{"formula": "anatase TiO2 with 1 Er for Ti and 1 Ta for Ti in 16 formula units", "case": "lowest arrangement found, stress-free, space group P1, the ideal anatase cell's axes a ≤ b, single domain at 0 K and fixed strain", "xc": "LDA", "remark": "the same calculation in r2SCAN+rVV10 missed its lab check; the cell is polar, so this may be a frozen ferroelectric's response", "minimum principal static relative permittivity": 26.0, "second-largest principal static dielectric constant": 56.9, "maximum principal static relative permittivity": 61.6}
{"formula": "(001)-oriented SrTiO3/SrZrO3 perovskite superlattice", "case": "3 and 1 cation planes in turn, stress-free, space group Pc, pseudocubic axes a ≤ b, single domain at 0 K and fixed strain", "xc": "r2SCAN+rVV10 with PBEsol's Born charges and ε∞", "remark": "this method missed its lab check; the cell is polar, so this may be a frozen ferroelectric's response; its symmetry isn't settled; omits the quantum motion that keeps real SrTiO3 non-polar", "minimum principal static relative permittivity": 61.6, "second-largest principal static dielectric constant": 90.1, "maximum principal static relative permittivity": 140}
{"formula": "NaTaO3 crystallized in a perovskite lattice", "case": "(110) film at 0% biaxial strain, space group P-1, pseudocubic axes a ≤ b, single domain at 0 K and fixed strain", "xc": "LDA", "remark": "the same calculation in r2SCAN+rVV10 missed its lab check; the soft mode is very sensitive to the pseudopotentials", "minimum principal static relative permittivity": 98.6, "second-largest principal static dielectric constant": 113, "maximum principal static relative permittivity": 127}
{"formula": "anatase-phase TiO2/ZrO2 superlattice with (100) interfaces", "case": "3 and 1 cation planes in turn, stress-free, space group P21/m, the ideal anatase cell's axes, single domain at 0 K and fixed strain", "xc": "PBEsol", "remark": "the same calculation in r2SCAN+rVV10 missed its lab check", "minimum principal static relative permittivity": 25.4, "second-largest principal static dielectric constant": 68.2, "maximum principal static relative permittivity": 79.9}